Computed values

Crystal & Symmetry & System & Method & Near-Fermi-level density of states (DOS, window half-width ≈ 0.4 eV) [states/eV per atom] \\
\hline
Ag2Cu7 & R-3, no. 148 & Pt_Cu (next to 6 Ag and 6 Cu), 1 out of 28 & PBEsol & 0.302 \\
ZnInGeAs3 & Cm, no. 8 & Bi_Zn, 1 out of 6 & HSE06 & 0.093 \\
Y2TiPt3Al4 & P-4m2, no. 115 & Al_Pt[0] (8-fold site), calculated in a cell of 30 atoms & PBEsol & 0.673 \\
SrCuSi3 & I4mm, no. 107 & Ge_Si (5-fold site), 1 out of 27 & PBEsol & 0.229 \\